DFT results

* cubic copper aluminum silicide (Cu9Al3Si) in P-43m: r²SCAN, for the best-conducting or the mean polarisation (remark: above a zero of ε1 at 0.75 eV that is too damped to count) lowest plasmon energy for the most conductive or the average polarisation 16.45 eV
* Mg6NiPd5 in P-3m1: r²SCAN, for the best-conducting or the mean polarisation (remark: above a zero of ε1 at 6.93 eV that is too damped to count) lowest plasmon energy for the most conductive or the average polarisation 12.82 eV
* hexagonal aluminum zirconium nitride (AlZr8N7) in P6_3/mmc: r²SCAN, for the best-conducting or the mean polarisation (remark: above a zero of ε1 at 3.60 eV that is too damped to count) lowest plasmon energy for the most conductive or the average polarisation 14.81 eV
* Cu37Ga9Si6 in P3: r²SCAN, for the best-conducting or the mean polarisation lowest plasmon energy for the most conductive or the average polarisation 15.17 eV
* Li3W2O7 in Cmc21, wavelength: 633, thickness: 10: r²SCAN+rVV10, for the best-conducting or the mean polarisation lowest plasmon energy for the most conductive or the average polarisation 1.70 eV
* orthorhombic Sm11Rh4Hg9 intermetallic in Cmmm: r²SCAN, for the best-conducting or the mean polarisation lowest plasmon energy for the most conductive or the average polarisation 12.71 eV
* SrY5P2S4 in P-3m1: r²SCAN, for the best-conducting or the mean polarisation lowest plasmon energy for the most conductive or the average polarisation 1.94 eV
* Sc4SbSeBr4 in P-3m1: r²SCAN, for the best-conducting or the mean polarisation (remark: above a zero of ε1 at 1.38 eV that is too damped to count) lowest plasmon energy for the most conductive or the average polarisation 10.57 eV
* orthorhombic cesium barium lanthanum telluride (CsBaLaTe7) in Cmcm: r²SCAN, for the best-conducting or the mean polarisation (remark: above a zero of ε1 at 3.45 eV that is too damped to count) lowest plasmon energy for the most conductive or the average polarisation 10.98 eV
* cubic indium tin oxide (In3SnO6) in Ia-3: r²SCAN, for the best-conducting or the mean polarisation lowest plasmon energy for the most conductive or the average polarisation 1.80 eV
* trigonal calcium zirconium titanium nitride (CaZrTiN3) in P3m1: r²SCAN+rVV10, for the best-conducting or the mean polarisation (remark: above a zero of ε1 at 1.57 eV that is too damped to count) lowest plasmon energy for the most conductive or the average polarisation 13.67 eV
* Ta2Zn3Al14Ge in P4/nmm: r²SCAN, for the best-conducting or the mean polarisation lowest plasmon energy for the most conductive or the average polarisation 16.70 eV